Relaxed structures from a DFT study of interstitial O in Y2O3 (Ia-3)

They can include metastable forms, forms that only their symmetry keeps from distorting, and reference structures, such as a clean host or a free molecule. Many lattices were held, and may come from another functional. Learned potentials proposed many of the starting structures, and made any amorphous part.

A supercell with the defect (49 O and 32 Y atoms, charge +2), relaxed in r2SCAN:
81
Lattice="0 10.6089 0 0 0 -10.6089 -10.6089 0 0" pbc="T T T"
Y -0.007 5.307 -10.603
O -6.82 1.354 -9.557
O -3.789 3.952 -9.593
O -9.119 6.681 -9.562
O -1.497 9.23 -9.564
O -3.913 1.008 -9.175
O -1.033 1.486 -9.221
O -9.576 3.821 -9.213
O -6.692 4.292 -9.17
O -4.25 6.821 -9.238
O -6.369 9.093 -9.244
O -1.384 6.349 -9.101
O -9.241 9.56 -9.109
Y -5.293 2.653 -8.645
Y -0.006 7.951 -8.304
Y -8.297 5.311 -7.953
Y -2.958 5.358 -8.014
Y -7.682 10.55 -8.034
Y -2.309 10.603 -7.954
Y -10.608 2.651 -7.608
Y -5.306 7.961 -7.621
O -9.115 1.09 -6.769
O -1.489 4.211 -6.772
O -6.679 6.368 -6.773
O -3.931 9.549 -6.778
O -4.245 3.451 -6.71
O -9.569 6.81 -6.687
O -1.038 9.102 -6.687
O -6.014 1.792 -6.557
O -5.667 3.21 -6.421
O -3.823 6.604 -6.351
O -6.804 9.337 -6.364
O -1.437 1.347 -6.334
O -9.155 3.948 -6.331
Y -0.022 5.336 -5.309
Y -7.987 7.644 -5.312
Y -2.628 8.274 -5.314
Y -10.582 10.573 -5.312
Y -8.065 2.379 -5.182
Y -2.528 2.903 -5.177
Y -5.368 5.395 -5.189
Y -5.25 10.524 -5.199
O -1.506 6.677 -4.251
O -3.798 1.344 -4.226
O -6.868 3.975 -4.16
O -9.103 9.238 -4.247
O -9.599 1.5 -3.908
O -1.002 3.818 -3.898
O -3.929 4.236 -3.868
O -6.365 6.836 -3.925
O -4.237 9.082 -3.919
O -6.698 1.062 -3.847
O -9.245 6.367 -3.828
O -1.369 9.56 -3.829
Y -5.319 2.658 -2.976
Y -0.006 7.959 -2.986
Y -7.667 5.333 -2.615
Y -2.313 5.309 -2.646
Y -8.302 10.605 -2.64
Y -2.965 10.591 -2.634
Y -10.606 2.656 -2.273
Y -5.304 7.959 -2.299
O -1.371 1.04 -1.492
O -9.246 4.268 -1.471
O -3.933 6.353 -1.516
O -6.681 9.563 -1.513
O -4.267 1.493 -1.371
O -6.349 3.81 -1.352
O -1.049 6.795 -1.373
O -9.569 9.115 -1.373
O -6.8 6.7 -1.051
O -3.807 9.222 -1.054
O -9.114 1.375 -1.034
O -1.498 3.928 -1.043
Y -2.612 2.291 -0.025
Y -7.999 3.014 -0.013
Y -5.318 5.355 -0.036
Y -2.644 7.628 -0.015
Y -7.972 8.281 -0.019
Y -5.295 10.557 -0.035
Y -0.01 10.602 -0.005

A supercell with the defect (49 O and 32 Y atoms, charge +2), relaxed in HSE06:
81
Lattice="0 10.6089 0 0 0 -10.6089 -10.6089 0 0" pbc="T T T"
Y -0.008 5.306 -10.604
O -3.793 3.952 -9.588
O -9.126 6.679 -9.561
O -1.497 9.23 -9.561
O -6.82 1.351 -9.545
O -3.913 1.011 -9.184
O -1.035 1.484 -9.222
O -9.573 3.823 -9.214
O -6.693 4.287 -9.176
O -4.247 6.817 -9.237
O -6.374 9.089 -9.246
O -1.386 6.35 -9.104
O -9.245 9.552 -9.115
Y -5.294 2.651 -8.649
Y -0.01 7.949 -8.305
Y -8.301 5.311 -7.954
Y -2.956 5.361 -8.015
Y -7.689 10.532 -8.04
Y -2.305 10.605 -7.955
Y -10.605 2.653 -7.606
Y -5.306 7.96 -7.618
O -9.104 1.088 -6.767
O -1.482 4.215 -6.769
O -6.683 6.373 -6.768
O -3.929 9.551 -6.776
O -4.226 3.42 -6.722
O -9.568 6.809 -6.686
O -1.041 9.105 -6.687
O -5.983 1.853 -6.534
O -5.612 3.232 -6.424
O -3.83 6.606 -6.355
O -6.798 9.336 -6.367
O -1.426 1.351 -6.335
O -9.159 3.946 -6.334
Y -0.021 5.335 -5.308
Y -7.989 7.643 -5.31
Y -2.629 8.277 -5.313
Y -10.584 10.573 -5.31
Y -8.07 2.378 -5.179
Y -2.522 2.905 -5.178
Y -5.376 5.402 -5.184
Y -5.243 10.531 -5.201
O -1.504 6.678 -4.251
O -3.792 1.345 -4.222
O -6.868 3.973 -4.161
O -9.11 9.238 -4.247
O -6.697 1.061 -3.852
O -9.595 1.498 -3.907
O -1.006 3.82 -3.896
O -3.931 4.236 -3.876
O -6.368 6.836 -3.923
O -4.243 9.088 -3.922
O -9.244 6.369 -3.828
O -1.372 9.557 -3.831
Y -5.319 2.657 -2.98
Y -0.008 7.957 -2.989
Y -7.665 5.328 -2.615
Y -2.311 5.31 -2.647
Y -8.305 10.603 -2.641
Y -2.969 10.592 -2.633
Y -10.607 2.656 -2.27
Y -5.306 7.96 -2.297
O -1.374 1.041 -1.489
O -9.244 4.263 -1.468
O -3.934 6.355 -1.516
O -6.683 9.56 -1.51
O -4.267 1.489 -1.372
O -6.35 3.811 -1.354
O -1.053 6.793 -1.373
O -9.568 9.116 -1.375
O -6.798 6.697 -1.053
O -3.813 9.221 -1.056
O -9.119 1.374 -1.037
O -1.495 3.927 -1.045
Y -2.613 2.289 -0.027
Y -8 3.015 -0.014
Y -5.318 5.353 -0.037
Y -2.647 7.626 -0.016
Y -7.974 8.277 -0.023
Y -5.296 10.556 -0.036
Y -0.012 10.6 -0.007

A supercell with the defect (49 O and 32 Y atoms, charge +2), relaxed in PBEsol:
81
Lattice="0 10.6089 0 0 0 -10.6089 -10.6089 0 0" pbc="T T T"
Y -0.007 5.304 -10.604
O -3.799 3.951 -9.598
O -9.13 6.68 -9.56
O -1.491 9.226 -9.56
O -6.815 1.352 -9.548
O -3.91 1.009 -9.18
O -1.035 1.479 -9.22
O -9.572 3.825 -9.213
O -6.696 4.289 -9.18
O -4.248 6.814 -9.236
O -6.375 9.094 -9.244
O -1.389 6.348 -9.109
O -9.242 9.551 -9.117
Y -5.293 2.653 -8.64
Y -0.009 7.947 -8.309
Y -8.303 5.31 -7.954
Y -2.963 5.357 -8.017
Y -7.687 10.538 -8.042
Y -2.301 10.603 -7.955
Y -10.606 2.651 -7.603
Y -5.306 7.962 -7.615
O -9.111 1.091 -6.763
O -1.483 4.209 -6.767
O -6.682 6.375 -6.766
O -3.928 9.55 -6.772
O -4.195 3.456 -6.726
O -9.566 6.804 -6.688
O -1.042 9.107 -6.689
O -6.007 1.858 -6.514
O -5.625 3.268 -6.453
O -3.829 6.609 -6.356
O -6.798 9.338 -6.369
O -1.429 1.348 -6.335
O -9.16 3.946 -6.334
Y -0.02 5.336 -5.308
Y -7.989 7.639 -5.312
Y -2.629 8.28 -5.314
Y -10.585 10.571 -5.31
Y -8.072 2.374 -5.175
Y -2.52 2.907 -5.173
Y -5.368 5.401 -5.183
Y -5.245 10.533 -5.201
O -3.8 1.347 -4.219
O -6.858 3.97 -4.165
O -1.5 6.678 -4.248
O -9.114 9.234 -4.244
O -9.6 1.489 -3.902
O -1.001 3.825 -3.894
O -3.927 4.232 -3.868
O -6.369 6.83 -3.922
O -4.242 9.094 -3.92
O -6.702 1.06 -3.845
O -9.242 6.369 -3.834
O -1.374 9.555 -3.834
Y -5.319 2.655 -2.982
Y -0.007 7.956 -2.992
Y -7.66 5.327 -2.617
Y -2.307 5.309 -2.645
Y -8.309 10.601 -2.638
Y -2.973 10.591 -2.632
Y -10.607 2.654 -2.265
Y -5.307 7.96 -2.294
O -1.375 1.039 -1.485
O -9.242 4.263 -1.467
O -3.931 6.358 -1.511
O -6.686 9.557 -1.503
O -4.266 1.483 -1.372
O -6.354 3.816 -1.359
O -1.053 6.787 -1.374
O -9.568 9.117 -1.374
O -6.795 6.699 -1.056
O -3.817 9.219 -1.056
O -9.123 1.374 -1.035
O -1.489 3.924 -1.044
Y -2.615 2.284 -0.025
Y -7.997 3.017 -0.013
Y -5.319 5.352 -0.038
Y -2.647 7.622 -0.016
Y -7.973 8.28 -0.022
Y -5.296 10.557 -0.033
Y -0.013 10.599 -0.007

A supercell with the defect (49 O and 32 Y atoms, charge +2), relaxed in RPBE:
81
Lattice="0 10.6089 0 0 0 -10.6089 -10.6089 0 0" pbc="T T T"
Y -0.006 5.307 -10.601
O -6.825 1.354 -9.566
O -3.784 3.955 -9.601
O -9.114 6.679 -9.566
O -1.502 9.233 -9.566
O -3.914 1.001 -9.168
O -1.03 1.493 -9.223
O -9.579 3.815 -9.216
O -6.691 4.302 -9.165
O -4.253 6.828 -9.24
O -6.365 9.088 -9.246
O -1.381 6.344 -9.093
O -9.243 9.567 -9.1
Y -5.294 2.654 -8.65
Y -0.005 7.952 -8.304
Y -8.295 5.311 -7.952
Y -2.958 5.356 -8.014
Y -7.679 10.555 -8.033
Y -2.311 10.604 -7.952
Y -10.608 2.652 -7.608
Y -5.306 7.962 -7.622
O -9.119 1.09 -6.775
O -1.484 4.213 -6.776
O -6.674 6.365 -6.778
O -3.935 9.554 -6.783
O -4.22 3.436 -6.72
O -9.572 6.818 -6.684
O -1.035 9.094 -6.685
O -6.032 1.771 -6.569
O -5.661 3.201 -6.423
O -6.812 9.339 -6.36
O -1.444 1.343 -6.329
O -9.148 3.952 -6.329
O -3.815 6.6 -6.346
Y -0.021 5.338 -5.31
Y -7.988 7.646 -5.314
Y -2.627 8.273 -5.315
Y -10.582 10.57 -5.314
Y -8.072 2.377 -5.179
Y -2.522 2.9 -5.171
Y -5.363 5.408 -5.18
Y -5.253 10.518 -5.195
O -1.512 6.674 -4.253
O -3.794 1.339 -4.228
O -6.876 3.982 -4.165
O -9.098 9.241 -4.249
O -9.607 1.502 -3.91
O -0.992 3.815 -3.898
O -3.929 4.24 -3.857
O -6.362 6.85 -3.927
O -4.24 9.072 -3.921
O -6.698 1.06 -3.839
O -9.247 6.365 -3.823
O -1.367 9.564 -3.824
Y -5.32 2.658 -2.976
Y -0.006 7.959 -2.985
Y -7.669 5.335 -2.615
Y -2.312 5.309 -2.644
Y -8.303 10.605 -2.638
Y -2.965 10.591 -2.634
Y -10.606 2.656 -2.27
Y -5.304 7.961 -2.295
O -1.369 1.035 -1.498
O -9.247 4.273 -1.478
O -3.934 6.351 -1.523
O -6.679 9.568 -1.518
O -4.272 1.499 -1.368
O -6.344 3.807 -1.351
O -1.044 6.802 -1.368
O -9.574 9.108 -1.368
O -9.11 1.373 -1.03
O -1.501 3.931 -1.037
O -6.805 6.7 -1.046
O -3.801 9.225 -1.05
Y -2.613 2.29 -0.025
Y -7.998 3.016 -0.014
Y -5.318 5.356 -0.037
Y -2.644 7.63 -0.014
Y -7.972 8.282 -0.017
Y -5.295 10.558 -0.035
Y -0.01 10.603 -0.004
